DFT results

Hf in P6₃/mmc, hexagonal by r²SCAN => cell volume per atom 22.5 Å³ per atom
MoGaO₃ in C2/c, monoclinic by r2SCAN+U => average electron effective mass 0.44 mₑ